Simulation summary

Q: What does r2SCAN+rVV10 give for the reaction O-Hf(NEtMe)3* + H2O → O-Hf(NEtMe)2(OH)* + HNEtMe (co-reactant's ligand exchange; following O-H* + Hf(NEtMe)4 → O-Hf(NEtMe)3* + HNEtMe; the grafted Hf is bonded to two O and one OH of the surface) on hydroxylated m-HfO2(001) (7.6 bridging OH nm⁻²) (slab model with a 1.06 nm² lateral cell) (remark: this method missed its lab check on barriers; a higher saddle may lie on the way; the barrier may be largely the molecule's release from another site)?
A: The activation barrier (from the adsorbed state) is 0.90 eV, the transition-state energy (relative to the separated reactants) is -0.10 eV and the reverse barrier (from the adsorbed products) is 1.07 eV.

Task: estimate the GGA-PBEsol result for vacancy-compensated Ba-doped Pca2₁ HfO2, Ba on 3.12% of cation sites and vacancies on 1.56% of O sites (one Hf31BaO63 quasi-random supercell as a single-domain (001) film, equibiaxial strain of -3%, Voigt axes set with 1 on the long axis and 3 on the polarization vector counted from the fluorite structure) (remark: not checked against measurements).
Answer: elastic constant C44 93 GPa, elastic constant C55 100 GPa and elastic constant C66 142 GPa

Q: What does GGA-PBEsol give for a 2-atom Rh cluster on Ta(110) (lowest form found, unreacted with the surface) (remark: the same calculation in r2SCAN+rVV10 missed its lab check)?
A: The binding energy per atom against isolated adatoms (positive if bound) is -0.05 eV, the energy to detach one atom as an isolated adatom is -0.11 eV, the energy per atom relative to the bulk metal is -0.68 eV and the binding energy per atom against free atoms (positive if bound) is 7.35 eV.

Task: estimate the rev-vdW-DF2//r2SCAN+rVV10 result for the removal of one surface atom as Ru(g) on Ru(0001) surface carrying 1.3 adsorbed hydrogen atoms per nm², with no termination before adsorption (periodic surface cell, 0.76 nm² in area) (remark: not checked against measurements; an upper bound).
Answer: removal energy (at the easiest site found, with any ligands taken from the surface) 8.75 eV

Q: What does r2SCAN+rVV10 with PBEsol's Born charges and ε∞ give for rutile TiO2 with 1 Ca for Ti and 1 O vacancy in 16 formula units (lowest arrangement found, stress-free, space group Fmm2, the ideal rutile cell's axes a ≤ b, single domain at 0 K and fixed strain) (remark: this method missed its lab check; the rutile cell can't hold a distortion that may lower it; undoped rutile TiO2 comes out much too soft)?
A: The mean static permittivity is 128, the static permittivity along a is 97.2, the static permittivity along b is 97.2 and the static permittivity along c is 190.

Q: What does rev-vdW-DF2 give for atomic Br adsorbed on N-terminated ε-TaN(10-11) (remark: this method missed its lab check)?
A: The adsorption energy (negative if bound) is -4.30 eV and the formation energy (against HBr(g) and H2(g)) is -2.61 eV.

Task: estimate the r2SCAN ΔSCF on r2SCAN+rVV10 geometries result for a surface O atom (bonded to H and 2 Al, and to Hf of the adsorbate; donating 2 H bonds to O; level with the adsorbate-free surface's top heavy atom) beside the adsorbed product of the step O-H* + O-Hf(OH)3* → (O)2Hf(OH)2* + H2O (earlier: HfCl4 binds at O-H and loses Cl as HCl, then H2O replaces the grafted group's Cl with OH, releasing HCl (three times)) on hydroxylated α-Al2O3(0001) termination with 15.3 μ-OH/nm² (surface concentration Γ = 0.73 nm⁻²) (remark: its lab check passed, but had no case like this; the product may have lower forms).
Answer: core-level O 1s binding energy (from the vacuum level of the adsorbate-free surface, calibrated to one measured line) 535.86 eV, core-level O 1s binding-energy shift (relative to the substrate's own line) 1.62 eV, initial-state part of the O 1s shift (relative to the substrate's own line) 1.00 eV and final-state (screening) part of the O 1s shift (relative to the substrate's own line) 0.62 eV

Task: estimate the ωB97M-V//ωB97X-D3(BJ) result for the gas-phase dissociation IrOBr3⁺ → IrOBr2 + Br⁺ (remark: not checked against measurements).
Answer: dissociation energy at 0 K 3.62 eV

Q: What does ωB97M-V//ωB97X-D3(BJ) give for the gas-phase dissociation AuMe(CNMe)⁺ → AuMe⁺ + CNMe (CNMe: methyl isocyanide) (remark: not checked against measurements)?
A: The dissociation energy at 0 K is 2.82 eV.

Q: What does r2SCAN+rVV10 give for AlN(0001) with 75% of the surface Al atoms terminated by NH2 and 25% by NH3, after replacement of 3.0 NH2/nm² with Cl (periodic surface cell, 1.00 nm² in area) (remark: the polar slab has an unscreened field)?
A: The number of broken back bonds in the cell is 0.0.

Q: What does r2SCAN+rVV10 give for the etch step *In + *PH + HF(g) + NH3(g) → *In-F + *PH-H + NH3(g) (HF splitting its H-F bond over In and PH, with NH3 as the proton's relay) on InP(100)-(2×2), ending in P dimers with one H each (periodic surface cell, 1.39 nm² in area) (remark: not checked against measurements)?
A: The activation barrier (from the adsorbed state) is 0.74 eV, the transition-state energy (relative to the separated reactants) is -0.52 eV and the reverse barrier (from the adsorbed products) is 0.44 eV.

Task: estimate the transition-state theory with Eckart tunneling on PBE0-D3(BJ)//ωB97X-D3(BJ) result for the gas-phase abstraction MoH2Cp2 + O → MoHCp2 + OH (remark: not checked against measurements; in ωB97M-V at 300 °C it's limited by collisions, so only an upper bound; overstated, as the saddle lies below the reactants; the pair may be trapped as a complex).
Answer: log10 of the rate constant in cm³ molecule⁻¹ s⁻¹ (100 °C, high-pressure limit) -9.2, log10 of the rate constant in cm³ molecule⁻¹ s⁻¹ (200 °C, high-pressure limit) -9.2, log10 of the rate constant in cm³ molecule⁻¹ s⁻¹ (300 °C, high-pressure limit) -9.2 and log10 of the rate constant in cm³ molecule⁻¹ s⁻¹ (400 °C, high-pressure limit) -9.1

Task: estimate the ωB97M-V/C-PCM//B3LYP-D4 result for Si–F bond cleavage in SiF3-F by H3PO4 in aqueous solution (plus 3 explicit H2O, etchant conc. 1 M, proceeding associatively) (remark: this method missed its lab check).
Answer: Gibbs energy of the reactant complex relative to the separated reactants (25 °C) 36.7 kJ/mol, Gibbs energy of the first transition state relative to the separated reactants (Si-O forms and H transfer, 25 °C) 46.0 kJ/mol, Gibbs energy of the first intermediate relative to the separated reactants (adduct, 25 °C) 0.0 kJ/mol, Gibbs energy of the second transition state relative to the separated reactants (Si-O forms, 25 °C) 12.5 kJ/mol, Gibbs energy of the second intermediate relative to the separated reactants (adduct, 25 °C) -17.5 kJ/mol and Gibbs energy of the third transition state relative to the separated reactants (Si-F breaks and H transfer, 25 °C) 38.3 kJ/mol

Q: What does ωB97M-V//ωB97X-D3(BJ) give for dissociative electron attachment to gas-phase SiCl3(NCO) yielding SiCl2(NCO)⁻ + Cl (remark: not checked against measurements)?
A: The thermochemical threshold energy at 0 K is 1.83 eV.

Task: estimate the HSE result for Ni on the Si site in 3C-carborundum (space group F-43m) (remark: this method missed its lab check on levels).
Answer: zero phonon line (electron capture at charge 0) 1.29 eV, relaxation energy (electron capture at charge 0) 0.27 eV, mean phonon energy (electron capture at charge 0) 83 meV, lower bound on the Huang Rhys factor (electron capture at charge 0) 3.3, classical barrier to nonradiative capture (electron capture at charge 0) 0.95 eV and emission peak if radiative (electron capture at charge 0) 1.01 eV

Q: What does rev-vdW-DF2 on r2SCAN+rVV10 geometries give for one CO molecule in SiO2 glass (most stable location in one simulation box, center-to-nearest-atom distance in undisturbed glass: 3.26 Å, shortest contact: C···O 3.16 Å) (remark: not checked against measurements; a learned potential made the glass)?
A: The solution energy (from the free gas, negative if bound) is -0.28 eV.

Task: estimate the ωB97M-V without VV10//ωB97X-D3(BJ) result for gaseous Bi(NMe2) (name: (dimethylamido)bismuth) (remark: a ground state's spin is unsure).
Answer: dipole moment 0.35 D

Task: estimate the optB88-vdW//rev-vdW-DF2 result for TiHCl3/Al3Ti(110) (Al-terminated) (remark: the same calculation in rev-vdW-DF2 missed its lab check).
Answer: formation energy (against Ti(s), HCl(g) and H2(g)) -6.09 eV

Q: What does TASK give for Mg2Cu3Si (space group P63/mmc) (remark: not checked against measurements)?
A: The product ρλ of resistivity and mean free path (constant mean free path, along a) is 21.2 ×10⁻¹⁶ Ω m², the product ρλ of resistivity and mean free path (constant mean free path, along c) is 9.32 ×10⁻¹⁶ Ω m² and the product ρλ of resistivity and mean free path (constant mean free path, averaged over directions) is 14.9 ×10⁻¹⁶ Ω m².

Q: What does HSE06 ΔSCF on r2SCAN geometries give for an In atom (with a share of the trapped electrons; neighbours O at 2.15, 2.16, 2.20, 2.22 and 2.35 Å; nearest metal Ga at 2.96 Å; 1.93 Å from the defect) at an O vacancy (charge 0; the missing O was bonded to 2 In and 1 Ga; nearest metals Ga at 1.6 Å, In at 1.9 Å, In at 2.6 Å, In at 3.5 Å and In at 3.7 Å) in amorphous mixed oxide of indium, gallium and zinc in the atomic proportions 3:1:1 (remark: not checked against measurements; a learned potential made the glass; it may ionize in a larger cell)?
A: The core-level In 3d binding-energy shift (relative to its element's mean in the defect-free film) is -0.71 eV.

Task: estimate the r2SCAN+rVV10//rev-vdW-DF2 result for an adlayer of Me-amd on Al/Co-terminated CoAl(110) (1.6 nm² cell, Me-amd: N,N'-dimethylacetamidinate) (remark: not checked against measurements; the slab's lower magnetic state isn't used).
Answer: mean formation energy per adsorbate (0.6 per nm², against CH4(g), NH3(g) and H2(g)) 3.16 eV, mean formation energy per adsorbate (1.9 per nm², against CH4(g), NH3(g) and H2(g)) 3.23 eV, mean formation energy per adsorbate (2.5 per nm², against CH4(g), NH3(g) and H2(g)) 3.30 eV, mean formation energy per adsorbate (3.1 per nm², against CH4(g), NH3(g) and H2(g)) 3.43 eV and mean formation energy per adsorbate (3.8 per nm², against CH4(g), NH3(g) and H2(g)) 3.76 eV

Q: What does r2SCAN+rVV10 give for a free-standing (110) slab of tetragonal (P42/nmc) ZrO2 with 7 cation layers (pristine surface, indexed using lattice parameters 3.6, 3.6 and 5.2 Å) (remark: not checked against measurements; it may have no barrier to the lower form; only metastable)?
A: The mean bond length of O bound to 2 cations (at the surface) is 2.05 Å, the mean Bader charge of O bound to 2 cations (at the surface) is -1.27 e, the mean bond length of O bound to 4 cations (at the surface) is 2.26 Å and the mean Bader charge of O bound to 4 cations (at the surface) is -1.35 e.

Q: What does r2SCAN+rVV10 give for the band of the antisymmetric deformation of CH3 bonded to Si (6 modes per cell) at the reacting site after the step Si-H* + SiMe3Cl → Si-SiMe3* + HCl on 2×1-reconstructed (100) face of silicon with one hydrogen atom chemisorbed on every dimer atom (computational cell 1.2 nm² in area) (remark: not checked against measurements; this method's intensities are noisy on Si and Ge, and weak ones by twofold or more; the product may have lower forms)?
A: The infrared intensity (per cell, field normal to the surface) is 3.9 km/mol.

Q: What does r²SCAN give for an In atom (neighbours O at 2.04, 2.06, 2.11, 2.22 and 2.36 Å; nearest metal Ga at 3.17 Å; 2.56 Å from the defect) at an O vacancy (charge +1; the missing O was bonded to 1 In, 1 Ga and 1 Zn; nearest metals Ga at 1.9 Å, Zn at 2.5 Å, In at 2.6 Å, In at 3.1 Å and Ga at 3.4 Å) in amorphous mixed oxide of indium, gallium and zinc in the atomic proportions 3:2:1 (remark: a learned potential made the glass; it may ionize in a larger cell; this form is never the stable one in HSE06)?
A: The net s spin on the atom (in its PAW sphere) is 0.004 electrons, the net p spin on the atom (in its PAW sphere) is 0.000 electrons and the net d spin on the atom (in its PAW sphere) is 0.000 electrons.